Calculated properties

When delta-TiH2 in Fm-3m is calculated with DFT (r2SCAN) (remark: the magnetic order is undecided), the magnetization M is 0.1 μB per atom. We ran PBE0 on RbAg2LuF6 in R3 and found that its magnetization M is 0.0 μB per atom.